Calculated properties

Formula, Case, Functional, Remark, Result
α-cristobalite SiO2 (101) with silanol number α_OH = 4.9 nm⁻² (single silanols), "C atom (bonded to 3 H and Al; C-Al 1.99 Å; one of 2 alike) of intact adsorbed AlMe3, θ = 0.61 nm⁻²", r2SCAN ΔSCF on r2SCAN+rVV10 geometries, "its lab check passed, but had no case like this", C 1s XPS peak position on a binding-energy scale zeroed at the adsorbate-free surface's vacuum level and calibrated with one measured line 288.54 eV
uncovered (111) face of CoSi2 with a terminal silicon–cobalt–silicon trilayer, "C atom (bonded to O and 2 C, and to Si of the surface) of intact adsorbed hexafluoroacetylacetone (enol), θ = 0.91 nm⁻²", r2SCAN ΔSCF on r2SCAN+rVV10 geometries, "its lab check passed, but had no case like this", carbon 1s electron binding energy below the Fermi level after calibration against a single experimental peak 285.53 eV
bare α-Al2O3 (0001) substrate, "C atom (bonded to 3 C and Ru; one of 2 alike) of intact adsorbed Ru(EtCp)2, θ = 0.73 nm⁻²", HSE06 ΔSCF on r2SCAN+rVV10 geometries, "its lab check passed, but had no case like this", C 1s XPS peak position on a binding-energy scale zeroed at the adsorbate-free surface's vacuum level and calibrated with one measured line 290.43 eV
bare Cu(111) surface, "C atom (in C5H5; bonded to H and 2 C) of reacted MgCp2 (split into C5H5Mg (on Cu) and C5H5 (on Cu)), θ = 1.14 nm⁻²", PBEsol ΔSCF on r2SCAN+rVV10 geometries, "its lab check passed, but had no case like this; other products may be lower", carbon 1s electron binding energy below the Fermi level after calibration against a single experimental peak 284.28 eV
"AlN(0001), with NH2 on three in four of the top Al atoms and NH3 on the rest", "C atom (in C5HF6O2, which has no bond to the surface; bonded to O and 2 C; one of 2 alike) of reacted hexafluoroacetylacetone (enol) (split into C5HF6O2 (with no bond to the surface) and H (on N)), coverage 1.00 per nm²", r2SCAN ΔSCF on r2SCAN+rVV10 geometries, "its lab check passed, but had no case like this; the slab has an unscreened polarization field; the slab's own field lowers the top's lines by roughly 0.55 eV against the substrate's; other products may be lower", C 1s XPS peak position on a binding-energy scale zeroed at the adsorbate-free surface's vacuum level and calibrated with one measured line 290.92 eV
β-Si3N4(0001) termination carrying 6.0 NH2 + 6.0 NH per nm², "C atom (in C13H17HfO; bonded to H, 2 C and Hf; one of 8 alike) of the adsorbed product of the step N-H* + Hf(MeCp)2Me(OMe) → N-Hf(MeCp)2(OMe)* + CH4, θ = 0.67 nm⁻²", r2SCAN ΔSCF on r2SCAN+rVV10 geometries, "its lab check passed, but had no case like this; the product may have lower forms", C 1s XPS peak position on a binding-energy scale zeroed at the adsorbate-free surface's vacuum level and calibrated with one measured line 288.76 eV
bare Ru(0001) surface, "C atom (in CH3; bonded to 3 H, and to 3 Ru of the surface) of the adsorbed product of the step InMe3 → InMe2* + Me*, θ = 0.99 nm⁻²", r2SCAN ΔSCF on r2SCAN+rVV10 geometries, "its lab check passed, but had no case like this; the product may have lower forms", carbon 1s electron binding energy below the Fermi level after calibration against a single experimental peak 284.11 eV
(2×1)-reconstructed Si(100) surface with each dimer atom capped by one H, "C atom (in C12H30HfN3; bonded to 2 H, N and C; one of 6 alike) of the adsorbed product of the step Si-H* + Hf(NEt2)4 → Si-Hf(NEt2)3* + HNEt2, θ = 0.85 nm⁻²", HSE06 ΔSCF on r2SCAN+rVV10 geometries, "its lab check passed, but had no case like this; the product may have lower forms", C 1s XPS peak position on a binding-energy scale zeroed at the adsorbate-free surface's vacuum level and calibrated with one measured line 290.78 eV
"bare, unpassivated (100) MgO", "C atom (bonded to 3 H and In; one of 3 alike) of intact adsorbed InMe3, θ = 0.71 nm⁻²", HSE06 ΔSCF on r2SCAN+rVV10 geometries, "its lab check passed, but had no case like this", C 1s XPS peak position on a binding-energy scale zeroed at the adsorbate-free surface's vacuum level and calibrated with one measured line 288.00 eV
bare Rh(111) surface, "C atom (in C2H5; bonded to 3 H and C; one of 2 alike) of reacted GaEt3 (split into C2H5Ga (on Rh) and 2 × C2H5 (on Rh)), θ = 1.01 nm⁻²", r2SCAN ΔSCF on r2SCAN+rVV10 geometries, "its lab check passed, but had no case like this; other products may be lower", carbon 1s electron binding energy below the Fermi level after calibration against a single experimental peak 284.27 eV
0.5 ML O(3-fold hollow)/Mo(110)-(2×1), "C atom (bonded to 2 H, C and Ru) of intact adsorbed RuCpEt(CO)2, θ = 0.89 nm⁻²", PBEsol ΔSCF on r2SCAN+rVV10 geometries, "its lab check passed, but had no case like this", carbon 1s electron binding energy below the Fermi level after calibration against a single experimental peak 283.46 eV
hydroxylated anatase TiO2(001) at a terminal OH coverage of 4.7 nm⁻², "C atom (in C4H13N2OTi; bonded to 3 H and N; one of 4 alike) of the adsorbed product of the step O-Ti(NMe2)3* + H2O → O-Ti(NMe2)2(OH)* + HNMe2 (earlier: Ti(NMe2)4 binds at O-H and loses NMe2 as HNMe2), θ = 0.78 nm⁻²", PBEsol ΔSCF on r2SCAN+rVV10 geometries, "its lab check passed, but had no case like this; the real surface's full reconstruction is left out; the product may have lower forms", C 1s XPS peak position on a binding-energy scale zeroed at the adsorbate-free surface's vacuum level and calibrated with one measured line 290.79 eV
gaseous triisopropoxooxovanadium (VO(OiPr)3), "C atom (bonded to H, O and 2 C; one of 3 alike), isolated molecular species", r2SCAN ΔSCF on r2SCAN+rVV10 geometries, "its lab check passed, but lacked some of these elements", "E_B(C 1s) (E_vac = 0, calibrated to one experimental line) 291.95 eV; C 1s chemical shift referenced to the carbon atom bonded to 4 H in the free CH4 molecule 1.11 eV; C 1s XPS shift due to initial-state effects, relative to C with 4 bonded H neighbors in CH4 vapor 2.23 eV; C 1s final-state shift (screening part only) vs. C bonded to 4 H in CH4(g) -1.12 eV"
"clean NiSi(010) (Pnma setting, b the shortest axis)", "C atom (in CH3In; bonded to 3 H and In) of reacted InMe3 (split into CH3In (on Ni and Si) and 2 × CH3 (on Si)), θ = 0.89 nm⁻²", r2SCAN ΔSCF on r2SCAN+rVV10 geometries, "its lab check passed, but had no case like this; the thin slab distorts; the surface is metastable, as it has a lower form; other products may be lower", carbon 1s electron binding energy below the Fermi level after calibration against a single experimental peak 283.61 eV
"bare, unpassivated (110) RuAl", "C atom (bonded to 3 H and C; one of 2 alike) of intact adsorbed SiH3(NEt2), θ = 1.00 nm⁻²", RPBE ΔSCF on r2SCAN+rVV10 geometries, "its lab check passed, but had no case like this; at best metastable, as a reacted form is lower", carbon 1s electron binding energy below the Fermi level after calibration against a single experimental peak 284.91 eV
hydrogen-passivated Si0.5Ge0.5(100)-2×1 surface (one H on each dimer atom), "C atom (in C5H11O2; bonded to H, 2 O and C) of reacted tBuCOOH (turned into C5H11O2 (with H from the slab, on Si)), θ = 0.82 nm⁻²", r2SCAN ΔSCF on r2SCAN+rVV10 geometries, one random arrangement of the alloy; other products may be lower, C 1s XPS peak position on a binding-energy scale zeroed at the adsorbate-free surface's vacuum level and calibrated with one measured line 292.32 eV
Ir(111) surface with a 1/4 ML (2×2) oxygen overlayer in fcc hollow sites, "C atom (in CH3; bonded to 3 H, and to O of the surface) of reacted AlMe2(OiPr) (split into C4H10AlO (on Ir and O) and CH3 (on O)), θ = 0.98 nm⁻²", RPBE ΔSCF on r2SCAN+rVV10 geometries, "its lab check passed, but had no case like this; other products may be lower", carbon 1s electron binding energy below the Fermi level after calibration against a single experimental peak 285.58 eV
"fluorinated monoclinic HfO2(-111), with 18.3 F per nm²", "C atom (bonded to H and 2 C) of intact adsorbed acetylacetone (enol), coverage 0.76 per nm²", r2SCAN ΔSCF on r2SCAN+rVV10 geometries, "its lab check passed, but had no case like this; the surface is metastable, as it has a lower form; a bond of the surface opens", C 1s XPS peak position on a binding-energy scale zeroed at the adsorbate-free surface's vacuum level and calibrated with one measured line 291.97 eV
gaseous tetraethoxohafnium (Hf(OEt)4), "C atom (bonded to 3 H and C; one of 4 alike), isolated molecular species", PBEsol ΔSCF on r2SCAN+rVV10 geometries, "its lab check passed, but lacked some of these elements", "E_B(C 1s) (E_vac = 0, calibrated to one experimental line) 290.36 eV; C 1s chemical shift referenced to the carbon atom bonded to 4 H in the free CH4 molecule -0.48 eV"
clean C54 TiSi2(001) surface, "C atom (bonded to 3 H and Si; one of 3 alike) of intact adsorbed SiMe3Cl, θ = 0.64 nm⁻²", RPBE ΔSCF on r2SCAN+rVV10 geometries, "its lab check passed, but had no case like this; the thin slab distorts; the surface is metastable, as it has a lower form; at best metastable, as a reacted form is lower; a charge-transfer final state, so the main line may lie higher", carbon 1s electron binding energy below the Fermi level after calibration against a single experimental peak 285.83 eV
amorphous InGaZnO4 with 6.9 OH per nm², "C atom (bonded to 3 H and Zn; one of 2 alike) of intact adsorbed ZnMe2, coverage 0.86 per nm²", r2SCAN ΔSCF on r2SCAN+rVV10 geometries, "its lab check passed, but had no case like this; one small patch, and a learned potential made the glass; the surface is metastable, as it has a lower form", C 1s XPS peak position on a binding-energy scale zeroed at the adsorbate-free surface's vacuum level and calibrated with one measured line 288.07 eV
bare W(110), "C atom (in C2H6Al; bonded to 3 H and Al, and to W of the surface) of the adsorbed product of the step AlMe3 → AlMe2* + Me*, coverage 0.88 per nm²", r2SCAN ΔSCF on r2SCAN+rVV10 geometries, "its lab check passed, but had no case like this; the product may have lower forms", carbon 1s electron binding energy below the Fermi level after calibration against a single experimental peak 283.42 eV
(111) surface of TiN with a full oxygen overlayer where the next nitrogen layer would lie and hydrogen on every third oxygen atom, "C atom (bonded to 2 H, C and Ga; one of 3 alike) of intact adsorbed GaEt3, θ = 1.08 nm⁻²", PBEsol ΔSCF on r2SCAN+rVV10 geometries, "its lab check passed, but had no case like this; an idealized termination; the hole is probably overscreened in this small cell", carbon 1s electron binding energy below the Fermi level after calibration against a single experimental peak 284.18 eV